Simulation summary

TaPt2S3Se3 (P3m1) / rVV10 / c33 38.24 GPa / c44 17.01 GPa / isotropic Poisson ratio (VRH) 0.261
orthorhombic CaFe2Si2 (Fmmm, No. 69) / rVV10 / atomic volume 15.5 Å³/atom
tetragonal LuY3Ag2 (P4/mmm, No. 123) / HSE06 / calculated E_g 0.00 eV
cubic Y3ScO (Pm-3m, No. 221) / LDA (VWN) / electronic density of states near the Fermi level (within about 0.2 eV) 1.238 states/eV per atom
La2PdGa (Amm2) / SevenNet-l3i5 (machine-learned potential) (remark: doubtful: it relaxed to a cell whose proportions differ from the given one's by over 8%) / Hill shear modulus 8.45 GPa / Young's modulus (Voigt–Reuss–Hill average) 24.06 GPa / isotropic Poisson ratio (VRH) 0.423 / longitudinal sound speed in the polycrystalline material 3.014 km s⁻¹ / transverse elastic wave velocity in the polycrystal 1.098 km s⁻¹ / elastic-constant Debye temperature T_D 123.9 K
orthorhombic ZrPdGeSi (Pmn21, No. 31) / vdW-DF-cx / electronic density of states near the Fermi level (within about 0.2 eV) 0.240 states/eV per atom
rhombohedral RbSr2O6At (R-3, No. 148) / LDA / hole effective mass (harmonic mean over directions) 2.416 mₑ
tetragonal BaTeSe2 (P4mm, No. 99), -1% biaxial strain in the (001) plane / r2SCAN / (001) out-of-plane strain 0.367 %
NbW3 (Immm) / PBEsol / electronic density of states near the Fermi level (within about 0.2 eV) 0.393 states/eV per atom / Hill shear modulus 129.6 GPa / Young's modulus (Voigt–Reuss–Hill average) 338.0 GPa / energy relative to the Fm-3m phase 9.41 meV/atom / isotropic Poisson ratio (VRH) 0.304 / longitudinal sound speed in the polycrystalline material 5.262 km s⁻¹
trigonal BaPbSO6 (P312, No. 149), on the lattice of RaPbSO6 / HISS+SOC (remark: without LO-TO splitting) / highest phonon wavenumber at q = 0 (without LO–TO splitting) 775 cm-1
trigonal Pb3Ge2Sn (P3m1, No. 156) / PET-OMat-S (machine-learned potential) / B_0 30 GPa
LaIr2Al2B (P4/mmm) / SCAN (remark: doubtful: it includes the strain energy of another functional's geometry) / E_f -0.80 eV/atom
orthorhombic Ca2ThTeS3 (Amm2, No. 38) / r²SCAN+D3(BJ)-ATM / average electron effective mass 0.52 mₑ
trigonal HfVSe2Te2 (P-3m1, No. 164) / r²SCAN+D3(BJ)+SOC / calculated E_g 0.00 eV
rhombohedral Na2LaTlI6 (R3, No. 146) / vdW-DF / hole effective mass (harmonic mean over directions) 1.858 mₑ
hexagonal SrMgSi4 (P6/mmm, No. 191) / r²SCAN+SOC / electronic density of states near the Fermi level (within about 0.2 eV) 0.444 states/eV per atom